DFT results

rev-vdW-DF2 predicts that the band of the antisymmetric N-C stretch of CH3 bonded to N (mixed with the rock of CH3 bonded to N; 2 modes per cell) at the reacting site after the step Si-H* + HfCp(NMe2)3 → Si-Hf(C5H5)(NMe2)2* + HNMe2 on dimerized Si(100) slab (2×1 reconstruction, one terminal H per dimer atom) (A_cell = 1.2 nm²) (remark: the product may have lower forms) has a mean length of the stretching bonds of 1.453 Å.
DFT (PBEsol) predicts that the band of the symmetric C-H stretch of CH3 bonded to O (2 modes per cell) at the reacting site after the step O-H* + SiPh(OMe)3 → O-SiPh(OMe)2* + MeOH on (101)-oriented alpha-cristobalite SiO2 with 4.9 Q3 Si-OH surface sites per nm² (A_cell = 1.6 nm²) (remark: the product may have lower forms) has a mean length of the stretching bonds of 1.103 Å.